Computed values

[r²SCAN+rVV10] organosilicate glass (SiCOH) with 25% of its bridges as Si-CH2-Si (Si32C16O48H32 model), reaction Si-C + H2O → Si-OH + H-C of one molecule with one Si-C bond, attack on Si bonded to 3 O and 1 C, cleaving one typical 1.86 Å bond to C that carries 2 H and 2 Si, at 106°, 109° and 117° to that bond (remark: this method missed its lab check on reaction energies; the glass is a bond-switching model): reaction energy (from the free gas and the empty glass, negative if favourable) = -0.35 eV
[HSE06 hybrid DFT] alpha-quartz silica (space group P3_221), C_Si–v_O center, most stable configuration of each charge state (remark: the supercell may bias an open shell's anisotropy; depends on the cell's size; not checked against measurements): change in formation energy at a hydrostatic volume change of -1.5% (charge -1, Fermi level at the valence band top) = -98 meV, change in formation energy at a hydrostatic volume change of +1.5% (charge -1, Fermi level at the valence band top) = 116 meV, change in formation energy at -2% biaxial strain in the (001) plane (charge -1, Fermi level at the valence band top) = -44 meV, change in formation energy at +2% biaxial strain in the (001) plane (charge -1, Fermi level at the valence band top) = 212 meV, change in formation energy at -1% strain under uniaxial stress along [100] in the most favourable orientation (charge -1, Fermi level at the valence band top) = -63 meV, change in formation energy at +1% strain under uniaxial stress along [100] in the most favourable orientation (charge -1, Fermi level at the valence band top) = -88 meV